Computed values

r²SCAN predicts that a (10-10)-oriented Ca2 Mo1 N4 V1 surface (space group #194) has a surface energy σ of 1.38 J m-2.
HSE06 predicts that Co1 N5 Ti2 W1 (space group #8) has a computed E_g (direct) of 1.58 eV and a density of 7.14 g/cc.
r²SCAN gives MgTa (space group P4/nmm) a density of 8.37 g/cc, a decomposition energy (negative if stable) of 41 meV per atom, a cohesive energy of 4.80 eV/atom and a density of states at the Fermi energy of 0.78 per eV per atom.
r²SCAN predicts that the (110) surface of BaSrPb2Cd4O8 (space group I4/mmm) (remark: perhaps lowered by a distortion) has a surface energy σ of 0.12 J m-2.
r²SCAN+U+rVV10 predicts that Cr1 F7 V1 (space group #14) has a cell volume per atom of 11.7 Å³ per atom.
r²SCAN+DMFT at 600 K with a fixed double counting, paramagnetic gives Co6BeSi12 (space group C2/m) (double counting: fixed, bands: r2scan, kelvin: 600) a DMFT bandgap E_g in the PM phase of 0.0 eV and a DMFT mass renormalization of 1.09.
HSE06 gives As1 Fr1 K1 Rb1 (space group #216) a computed E_g (direct) of 1.08 eV.
r²SCAN+rVV10 predicts that Be1 Cd2 Hg1 Te4 (space group #121) has a computed band gap E_g of 1.13 eV.
r²SCAN+DMFT at 600 K with a fixed double counting gives Cu2Sb-type MnAlGe (space group P4/nmm) (double counting: fixed, bands: r2scan, kelvin: 600) a magnetic-ion character at the poorer band edge in DMFT, set to 0 if gapless or if a wide band determines the gap of 0.00 %.
r²SCAN+rVV10 predicts that Ge1 Pt3 Se5 (space group #11) has a density of 9.44 g/cc, a decomposition energy (negative if stable) of 124 meV per atom, a cohesive energy of 4.37 eV/atom and a density of states at the Fermi energy of 0.31 per eV per atom.
r²SCAN gives a (2-1-12)-oriented Cr2 Mn1 Te6 V1 surface (space group #162) a surface energy σ of 0.44 J m-2.
r²SCAN predicts that Co2 O6 Sc1 Y1 (space group #157) has a formation energy from the elements of -2.47 eV/atom.